Simulation summary

Zn3Ni2Y (P6/mmm, hexagonal) by r2SCAN+rVV10 → enthalpy of formation -0.41 eV atom⁻¹
BaAl2AgSi (I4mm) by DFT-PBEsol → enthalpy of formation -0.35 eV atom⁻¹
Ni2LaMgSb2 (P-3m1, trigonal) by SevenNet-0 (machine-learned potential) → enthalpy of formation -0.63 eV atom⁻¹
Ba2I3Br (P-4m2, tetragonal) by PET-OMat-S+D3(BJ) (machine-learned potential) → enthalpy of formation -2.20 eV atom⁻¹
Mo4ZnInC2 (P-6m2) by PET-MAD-S 1.6 (machine-learned potential) → enthalpy of formation -0.02 eV atom⁻¹
Ti3Pt2PdGa2Al (Amm2) by AM05 (remark: doubtful: it includes the strain energy of another functional's geometry) → enthalpy of formation -0.81 eV atom⁻¹
AlAuSe2 (C2/c, monoclinic) by DFT-PBEsol → enthalpy of formation -0.49 eV atom⁻¹
YRhGe3 (I4mm) by DFT-PBEsol → enthalpy of formation -0.69 eV atom⁻¹
LaNbSe4 (I41/a) by DFT (LDA) (remark: doubtful: it includes the strain energy of another functional's geometry) → enthalpy of formation -1.03 eV atom⁻¹
Ni2AlMo3 (P3m1, trigonal) by RPA@r2SCAN → enthalpy of formation 0.14 eV atom⁻¹
gallium(I) oxide (P6_3mc, hexagonal) by RPA@r2SCAN → enthalpy of formation -0.83 eV atom⁻¹ [lab value: Ga2O (phase not stated): formation enthalpy -1.23 eV/atom (298 K)]
Bi2SnGa4Se (I-42m, tetragonal) by DFT-PBEsol → enthalpy of formation -0.06 eV atom⁻¹
RuW (P-1, triclinic) by PET-OMat-S (machine-learned potential) → enthalpy of formation 0.07 eV atom⁻¹
SnPb3SSe3 (Cm, monoclinic) by optB86b-vdW (remark: doubtful: it includes the strain energy of another functional's geometry) → enthalpy of formation -0.57 eV atom⁻¹
Ir2WTi3 (P4/mmm, tetragonal) by DFT (LDA) (remark: doubtful: it includes the strain energy of another functional's geometry) → enthalpy of formation -0.64 eV atom⁻¹
Ba2ZrHfO6 (P4/mmm) by DFT-HSE06 → enthalpy of formation -3.52 eV atom⁻¹